| compound | space group | system | method | remark | result |
|---|---|---|---|---|---|
| Ca-Ir-In compound Ca2Ir2In | Immm, orthorhombic | (011) face, top layer In, then CaIr and, on the other side, top layer CaIr, then CaIr | r²SCAN | - | mean specific surface energy 1.24 J m-2; tensile surface stress averaged over both faces and all in-plane directions 0.4 N/m |
| MgSeO3·2H2O(001) surface | P21/c, monoclinic | top layer O, then OH, from the bulk band edges | r²SCAN | - | electron affinity 2.11 eV |
| Hf-Mn-Sn compound HfMn6Sn6 | P6/mmm, hexagonal | dilute Al solute | r²SCAN | it replaces Sn; with a chemical potential of 0.0 eV for the replaced atom | ΔH_sol (elemental solute reference) -0.35 eV |
| ferroelectric orthorhombic hafnia | - | Hf vacancy | r2SCAN with HSE06 band edges | - | ZPL of the conduction-band-to-defect transition (initial charge state -3) 4.10 eV; Franck–Condon relaxation energy on electron trapping by the -3 charge state 1.57 eV; average vibrational quantum for electron capture by a centre of charge -3 55 meV; Huang–Rhys factor (lower bound) for electron capture in the -3 charge state 28.7; classical barrier height E_b for radiationless electron capture at defect charge -3 1.02 eV; photoluminescence peak energy for radiative recombination of a conduction-band electron with the defect in charge state -3 2.53 eV |
| ZnAl2S4 | Fd-3m | (111) surface, ending in half a plane of Al over S, from the bulk band edges | HSE06 | - | E_vac − E_VBM 7.91 eV |
| BaFe2OS2 | Pmmn, orthorhombic | neutral Fe vacancy, under iron-rich conditions | r²SCAN | - | E_f 0.47 eV |
| Li5TlO4 (lithium thallium oxide) | P42/nmc, tetragonal | Dy substituting for Tl, in the growth regime where the defect forms most readily | r2SCAN with HSE06 band edges | - | defect formation energy ΔH_D,q (q = +2, E_F = E_V) 0.43 eV; defect formation energy ΔH_D,q (q = +1, E_F = E_V) -0.36 eV; defect formation energy ΔH_D,q (q = 0, E_F = E_V) 0.52 eV |
| zircon (ZrSiO4) | - | Al substituting for Si next to La substituting for Zr | PBE0 | - | (1−/2−) double acceptor level above the valence band 1.46 eV |
| CsRb2SiF7 | P4/mbm | (100) surface, ending in Rb over F | r²SCAN | - | isotropic surface stress f (tensile positive) 0.1 N/m |
| wurtzite zinc oxide | P63mc, hexagonal | Cu substituting for Zn next to Li in an interstitial position | HSE06 | shallow levels aren't counted | highest stable charge state 1 e; lowest stable net charge 0 e |
| BTO(10-10) surface | P63/mmc, hexagonal | top layer a half layer of Ba2O2, then 2 O, from the bulk band edges | r²SCAN | - | E_vac − E_VBM 4.35 eV |
| lithium tetrafluoroaurate | C2/c, monoclinic | F self-interstitial | r2SCAN with HSE06 band edges | - | ZPL energy for hole capture by the -1 charge state 2.34 eV; relaxation energy for hole capture in charge state -1 1.03 eV; average phonon energy ⟨ħω⟩ for hole trapping at a defect of charge -1 20 meV; lower limit on the Huang–Rhys factor for hole capture by a center of charge -1 52.4; classical activation energy for non-radiative capture of a hole by the defect with charge -1 0.41 eV; emission maximum assuming radiative hole capture by a center of charge -1 1.31 eV |
| Ru3Al2Si3 (ruthenium aluminum silicide) | P-1, triclinic | Ru self-interstitial | r2SCAN with HSE06 band edges | - | ZPL energy for hole capture by the -1 charge state 0.35 eV; relaxation energy for hole capture in charge state -1 0.11 eV; emission maximum assuming radiative hole capture by a center of charge -1 0.23 eV; emission linewidth at 300 K for hole capture by the -1 charge state 0.18 eV |
| tetragonal silicon disulfide | I-42d, tetragonal | B substituting for Si | DD-RSH-CAM | further charges may be stable | (1+/1−) transition level above the valence band 1.40 eV; (1+/1−) transition level below the conduction band 3.50 eV |
| MgGaN (magnesium gallium nitride) | P4/nmm, tetragonal | (110) face, top layer MgGaN, then MgGaN | r²SCAN | - | Mg surface-atom displacement along the outward normal, referenced to the slab center -0.12 Å; Ga surface-atom displacement along the outward normal, referenced to the slab center 0.28 Å; N surface-atom displacement along the outward normal, referenced to the slab center -0.04 Å |
| Na2GeTeO6(0001) surface | P-31c, trigonal | top layer Na, then 3 O, from the bulk band edges | HSE06 | - | E_vac − E_VBM 6.00 eV |
| K4Er3ScO8 (potassium erbium scandium oxide) | R-3m, rhombohedral | H in an interstitial position | r2SCAN with HSE06 band edges | 4f levels left out | (1+/1−) transition level above the valence band 3.62 eV; (1+/1−) transition level below the conduction band 1.88 eV |
| Zn(AlxGa1−x)2O4 (x = 0.625) | Fd-3m, cubic | random alloy | r²SCAN | - | alloy formation energy relative to the end members 5.5 meV/atom; interaction parameter of mixing Ω_mix 0.082 eV per shared site; crystallographic density D_x 5.24 g cm⁻³; unit-cell volume increase over the Vegard value 0.0 % |
| MgZnO2 (magnesium zinc oxide) | P3m1, trigonal | Zn self-interstitial, in the growth regime where the defect forms most readily | r2SCAN with HSE06 band edges | further charges may be stable | defect formation enthalpy with the Fermi energy at midgap 1.76 eV |
| HZO | Cmmm, orthorhombic | neutral Zr vacancy, under zirconium-rich conditions | r²SCAN | - | formation energy before relaxation 19.21 eV; change in net magnetic moment 2 Bohr magnetons |
| MgTi2(PO4)3 | R-3c | (10-14) surface, ending in O over TiO | r²SCAN | - | O surface-atom displacement along the outward normal, referenced to the slab center -0.17 Å |
| Ba6Mg7F26 (barium magnesium fluoride) | Immm, orthorhombic | (123) face, top layer F, then 2 F, F, 2 F, MgF5, Mg and Ba3Mg2F2, from the bulk band edges | HSE06 | - | E_vac − E_VBM 9.53 eV |
| CdInSbTe | R3m, rhombohedral | F substituting for Te, in the growth regime where the defect forms most readily | r2SCAN+rVV10 with HSE06 band edges | - | defect formation energy ΔH_D,q (q = +1, E_F = E_V) 0.83 eV; defect formation energy ΔH_D,q (q = -1, E_F = E_V) 2.09 eV |
| BaZnGaF7 (barium zinc gallium fluoride) | P21/c, monoclinic | Al substituting for Zn, in the growth regime where the defect forms most readily | r2SCAN with HSE06 band edges | - | defect formation enthalpy with the Fermi energy at midgap -1.16 eV |